* the sublimation Ta2I10(s) → Ta2I10(g), molecular crystal, space group P-1, 1 formula unit per primitive cell, hypothetical packing copied from the Nb analogue: rev-vdW-DF2 (remark: this method missed its lab check on differences between like compounds; this functional's sublimation energies depend on the pseudopotentials) magnitude of the static lattice energy (vibrations neglected) 211.5 kJ/mol, molar enthalpy of sublimation at T = 298 K 206.6 kJ/mol, energy cost of breaking up the lattice into free molecules without geometry relaxation 212.8 kJ/mol, ΔE_relax (isolated molecule, crystal geometry → optimized geometry) -1.3 kJ/mol
* amorphous Al₂O₃ surface with F at an areal density of 7.2 atoms/nm², C atom (bonded to 3 H and Si; one of 3 alike) of intact adsorbed SiMe3Cl, coverage 0.90 per nm²: PBEsol ΔSCF on r2SCAN+rVV10 geometries (remark: not checked against measurements; one small patch, and a learned potential made the glass; the surface is metastable, as it has a lower form) core-level shift (CLS) of C 1s relative to the C atom with 3 H and one Si as nearest neighbors in the free Me3SiCl molecule 0.11 eV
* [Zn(P₂O₇)(H₂O)₄]²⁻ in aqueous solution, octahedral, singlet, ligand bound by 2 phosphoryl O; ligand, in any protonation state: pyrophosphate: ωB97M-V/SMD//B3LYP-D4 with no outer waters Wiberg bond order from Zn to the ligand's phosphoryl O 0.14, Zn–O(H2O) WBI 0.10
* gas-phase reaction TiF4 + NH3 → TiF3(NH2) + HF: transition-state theory on r2SCAN-D4//PBE0-D3(BJ) (remark: not checked against measurements; the saddle lies below the separated products; the barrier from the reactants' complex may be much higher) log10(k′/s⁻¹), with k′ the pseudo-first-order rate constant at 100 Pa co-reactant and 200 °C -4.8, log10(k′/s⁻¹), with k′ the pseudo-first-order rate constant at 100 Pa co-reactant and 300 °C -3.3, log10(k′/s⁻¹), with k′ the pseudo-first-order rate constant at 100 Pa co-reactant and 400 °C -2.3
* the gas-phase reaction RuCp(allyl)(CO) → RuCp(CO) + allyl: a collision-limit estimate on r2SCAN-D4//PBE0-D3(BJ) (remark: not checked against measurements) upper limit of log10 k∞ (k∞ in s⁻¹) at 200 °C -16.7, upper limit of log10 k∞ (k∞ in s⁻¹) at 300 °C -10.2, upper limit of log10 k∞ (k∞ in s⁻¹) at 400 °C -5.7
* free pair of neutral chromium and bismuth atoms, lowest electronic state found, relative to the separate atoms: scalar-relativistic ωB97M-V (remark: not checked against measurements) interaction energy at a separation of 0.7 Å 801.0 eV, interaction energy at a separation of 0.8 Å 481.8 eV, interaction energy at a separation of 0.9 Å 305.2 eV, interaction energy at a separation of 1 Å 200.3 eV
* N vacancy near the SiO₂/Si₃N₄ interface, 5.8 Å into the amorphous Si3N4 from interface 1, at a site bonded to 3 Si, Fermi level at the VBM of amorphous Si3N4, against N2 molecules: DFT (r2SCAN) (remark: one site in one model; includes a wider rearrangement of the stack; not checked against measurements) defect formation energy E_f for q = +1 1.43 eV, defect formation energy E_f for q = 0 2.90 eV, defect formation energy E_f for q = -3 11.49 eV
* pristine (010) facet of Pnma NiSi (smallest lattice constant b), surface Ni atom (bonded to 4 Si, and to C of the adsorbate; 0.3 Å above the adsorbate-free surface's top heavy atom) beside reacted Cr(CO)6 (split into C5CrO5 (on Ni and Si) and CO (on Ni)), coverage 0.89 per nm²: r2SCAN ΔSCF on r2SCAN+rVV10 geometries (remark: its lab check passed, but had no case like this; the thin slab distorts; the surface is metastable, as it has a lower form; its calibration, in a metal, may not carry over; other products may be lower) binding energy Eb of the nickel 2p3/2 level with respect to the Fermi energy after calibration to one experimental line 853.32 eV
* θ-TaN(0001) with a full layer of NH in the next N sites and adsorbed WF₆, coverage 1.12 per nm², intact: r2SCAN+rVV10 (remark: not checked against measurements; the program warned about an electronic state; an idealized termination) ΔE_ads (negative means binding) -1.00 eV
* amorphous In-Ga-Zn oxide (In:Ga:Zn = 4:1:1), Zn atom (bonded to 4 O; 2.31 Å from the defect) at interstitial H (charge +1; as a hydroxyl; nearest metals Zn at 2.2 Å, Zn at 2.3 Å, In at 2.7 Å, In at 2.7 Å and In at 2.8 Å): LAK on r2SCAN geometries (remark: such values missed their lab check; a learned potential made the glass; includes a lasting rearrangement of the glass; the sign means little, as η is near 1) ⁶⁷Zn C_Q -17.2 MHz
* Si(110) surface with its remaining dangling bonds terminated by H, reaction Br* + H* → HBr(g) (recombinative desorption) at two bonded surface atoms (Ge-Br and Ge-H), 1.25 nm² cell: r2SCAN+rVV10 (remark: this method missed its lab check on barriers) activation energy barrier (Ea) 2.05 eV, reverse barrier from the adsorbed products 0.03 eV, max(Ej − Ei) over all states i and later states j of the reaction path, including the desorbed state 2.37 eV
* a-Ta₂O₅ with an OH site density of 4.7 sites/nm², H2 adsorbed on a full inhibitor layer of butanethiol (bound by BuSH + OH* → C4H9S* + H2O; 3.1 per nm²), 1.27 nm² cell: optB88-vdW//r2SCAN+rVV10 (remark: r2SCAN+rVV10 missed its lab check on layers' densities and losses; one patch of a glass that a learned potential made; the slab has a lower form) molecular ΔE_ads (negative for binding) -0.08 eV